1. BiCu3La3Sb3 in No. 161: HSE06 calculated bandgap 0.53 eV
2. O5Ta2 in No. 59: HSE06 calculated bandgap 3.91 eV; vs measured: O5Ta2 (phase not stated): band gap = 4.0 eV (approximate)
3. O12Tl6U in No. 148: r2SCAN atomic volume 14.2 Å^3/atom
4. cinnabar HgTe in No. 152: HSE06 calculated bandgap 0.98 eV; vs measured: HgTe (phase not stated): band gap = 0.0 eV (zero-gap material)
5. N2Ta3 in No. 167: r2SCAN magnetization M 0.00 μB/atom
6. Ge3Sc in No. 221: r2SCAN root-mean-square Fermi speed ⟨v_F²⟩^(1/2) 10.05 10⁵ m/s, plasma frequency along the a axis 8.58 eV, plasma energy along the b direction 8.58 eV, intraband plasma frequency for c-axis polarisation 8.58 eV
7. CdHgS4Zn2 in No. 121: r2SCAN+rVV10 calculated smallest direct gap 1.39 eV
8. Sb2SiZn in No. 122: r2SCAN crystal density 5.10 g/cc, E_compound − E_competing phases 45 meV atom⁻¹, energy of cohesion 2.84 eV atom⁻¹
9. P12S5Sn5 in No. 6: r2SCAN+rVV10 crystal density 3.73 g/cc, E_compound − E_competing phases 25 meV atom⁻¹, energy of cohesion 3.63 eV atom⁻¹
10. Bi4Nb12O13Ta6 in No. 123, gap: HSE06: r2SCAN, with independent particles film thickness required to reach an optical density of 3 at 193 nm 53 nm, film n at 193 nm 1.66, optical constant k of the film at 193 nm 2.04
11. TaPt2 in Cmcm, (100) surface: r2SCAN surface energy γ 2.44 J/m²
12. Ga26N21O3 in No. 6, wavelength: 555, thickness: 200: r2SCAN, for the best-conducting or the mean polarisation ħω_p of the lowest plasmon (most conductive polarisation or polarisation average) 1.38 eV
13. Mg2O7Si2Sr in No. 63: r2SCAN modulus of rigidity 34 GPa, modulus of elasticity in tension 92 GPa
14. Mg2RuH4 in Cmcm: r2SCAN crystal density 3.67 g/cc, E_compound − E_competing phases -37 meV atom⁻¹, energy of cohesion 3.12 eV atom⁻¹
15. Ag2CuTaTe4 in No. 111: HSE06 calculated bandgap 1.82 eV
16. AlNaP2Si7 in No. 160: HSE06 calculated bandgap 0.00 eV